When an O atom (bonded to H and C, and to 2 Mo of the surface) of intact adsorbed iPrOH on Mo(110)-(2×1) with 0.5 ML of O in threefold hollow sites (coverage 0.89 per nm²) is calculated with RPBE ΔSCF on r²SCAN+rVV10 geometries, the binding energy E_b of the oxygen 1s level with respect to the Fermi energy after calibration to one experimental line is 533.58 eV. We ran HSE06 ΔSCF on r²SCAN+rVV10 geometries on a surface O atom (bonded to Si, and to Hf of the adsorbate; 0.7 Å below the adsorbate-free surface's top heavy atom) beside reacted Hf(OEt)4 (split into C6H15HfO3 (on O) and C2H5O (on Si)) on amorphous SiO2 with 4.1 OH per nm² (coverage 0.34 per nm²) (remark: its lab check passed, but had no case like this; one small patch, and a learned potential made the glass; the surface is metastable, as it has a lower form; other products may be lower) and found that its O 1s XPS binding energy referred to the vacuum level of the surface before adsorption and calibrated to a single measured peak is 536.15 eV and its O 1s binding energy shift relative to the substrate peak is -2.02 eV. We ran RPBE ΔSCF on r²SCAN+rVV10 geometries on an O atom (bonded to H and C) of gaseous butanol (BuOH) (isolated molecule) and found that its vacuum-referenced O 1s core-level binding energy calibrated against one experimental peak is 538.60 eV and its ΔE_B(O 1s) relative to O bound to 2 H in H₂O(g) is -1.30 eV. We ran PBEsol ΔSCF on r²SCAN+rVV10 geometries on a surface O atom (bonded to Zr, and to Zr of the adsorbate; accepting an H bond from O; 0.4 Å above the adsorbate-free surface's top heavy atom) beside the adsorbed product of the step O-Zr(NMe2)3* + O3 → O-Zr(NMe2)2(NMeCH2-OOOH)* (earlier: Zr(NMe2)4 binds at O-H and loses NMe2 as HNMe2) on OH-terminated m-ZrO₂(1̄11) (4.5 bridging OH nm⁻²) (coverage 0.75 per nm²) (remark: its lab check passed, but had no case like this; the product may have lower forms) and found that its O 1s XPS binding energy referred to the vacuum level of the surface before adsorption and calibrated to a single measured peak is 534.60 eV and its O 1s binding energy shift relative to the substrate peak is -0.23 eV. We ran HSE06 ΔSCF on r²SCAN+rVV10 geometries on a surface O atom (bonded to Ga, and to W of the adsorbate; 0.2 Å below the adsorbate-free surface's top heavy atom) beside intact adsorbed WF6 on bare amorphous InGaZnO4 (coverage 0.86 per nm²) (remark: its lab check passed, but had no case like this; one small patch, and a learned potential made the glass; partly dissociated, with a bond stretched by over 18%; a bond of the surface opens) and found that its O 1s XPS binding energy referred to the vacuum level of the surface before adsorption and calibrated to a single measured peak is 538.08 eV and its O 1s binding energy shift relative to the substrate peak is 2.04 eV. When a surface O atom (bonded to Ir, and to Si of the adsorbate; 0.8 Å above the adsorbate-free surface's top heavy atom) beside reacted SiMeCl3 (split into CH3Cl2Si (on Ir and O) and Cl (on Ir)) on Ir(111), with a quarter layer of O in fcc hollows (2×2) (coverage 0.98 per nm²) is calculated with RPBE ΔSCF on r²SCAN+rVV10 geometries (remark: its lab check passed, but had no case like this; other products may be lower), the binding energy E_b of the oxygen 1s level with respect to the Fermi energy after calibration to one experimental line is 529.73 eV. We ran PBEsol ΔSCF on r²SCAN+rVV10 geometries on a surface O atom (bonded to Ge, and to Si of the adsorbate; level with the adsorbate-free surface's top heavy atom) beside the adsorbed product of the step O-H* + SiMe3(NMe2) → O-SiMe3* + HNMe2 on Ge(100)-(2×1), with one OH and one H on each dimer, and every OH on the same side of the row (coverage 0.78 per nm²) (remark: its lab check passed, but had no case like this; the product may have lower forms) and found that its O 1s XPS binding energy referred to the vacuum level of the surface before adsorption and calibrated to a single measured peak is 535.33 eV. When a surface O atom (bonded to 2 Hf, and to B of the adsorbate; 0.1 Å below the adsorbate-free surface's top heavy atom; one of 2 alike) beside reacted BCl3 (split into BCl2 (on Hf and O) and Cl (on Hf)) on pristine (001) facet of m-HfO₂ (coverage 0.95 per nm²) is calculated with r²SCAN ΔSCF on r²SCAN+rVV10 geometries (remark: its lab check passed, but had no case like this; the surface is metastable, as it has a lower form; other products may be lower), the O 1s XPS binding energy referred to the vacuum level of the surface before adsorption and calibrated to a single measured peak is 536.73 eV, the O 1s binding energy shift relative to the substrate peak is 0.68 eV, the initial-state contribution to the O 1s core-level shift relative to the substrate peak is 0.05 eV and the final-state (screening) contribution to the O 1s binding energy shift from the substrate line is 0.63 eV. We ran HSE06 ΔSCF on r²SCAN+rVV10 geometries on a surface O atom (bonded to 2 H and 2 Al; donating an H bond to Br, donating 2 H bonds to O; level with the adsorbate-free surface's top heavy atom) beside reacted HBr (split into Br (with no bond to the surface) and H (on O)) on α-Al₂O₃ (0001) (hydroxylated, bridging OH: 15.3 nm⁻²) (coverage 0.73 per nm²) (remark: its lab check passed, but had no case like this; other products may be lower) and found that its O 1s XPS binding energy referred to the vacuum level of the surface before adsorption and calibrated to a single measured peak is 537.40 eV and its O 1s binding energy shift relative to the substrate peak is 3.24 eV. We ran HSE06 ΔSCF on r²SCAN+rVV10 geometries on a surface O atom (bonded to 5 Mg, and to Zn of the adsorbate; 0.1 Å above the adsorbate-free surface's top heavy atom) beside intact adsorbed ZnEt2 on clean MgO(100) (coverage 0.71 per nm²) (remark: its lab check passed, but had no case like this) and found that its O 1s XPS binding energy referred to the vacuum level of the surface before adsorption and calibrated to a single measured peak is 533.95 eV and its O 1s binding energy shift relative to the substrate peak is 0.25 eV. When a surface O atom (bonded to H and 3 Ti; level with the adsorbate-free surface's top heavy atom) beside adsorbed atomic H on O/TiN(111) (1 ML in bulk-continuation N sites, 1/3 of the O present as OH) (coverage 1.08 per nm²) is calculated with r²SCAN ΔSCF on r²SCAN+rVV10 geometries (remark: its lab check passed, but had no case like this; an idealized termination; at best metastable, as a reacted form is lower), the binding energy E_b of the oxygen 1s level with respect to the Fermi energy after calibration to one experimental line is 532.94 eV. We ran PBEsol ΔSCF on r²SCAN+rVV10 geometries on a surface O atom (bonded to 3 Zn, and to Hf of the adsorbate; 0.1 Å below the adsorbate-free surface's top heavy atom) beside the adsorbed product of the step Hf(NMe2)4 → Hf(NMe2)3* + NMe2* on clean wurtzite ZnO(101̄0) (coverage 0.75 per nm²) (remark: its lab check passed, but had no case like this; the product may have lower forms) and found that its O 1s XPS binding energy referred to the vacuum level of the surface before adsorption and calibrated to a single measured peak is 535.52 eV and its O 1s binding energy shift relative to the substrate peak is -0.10 eV.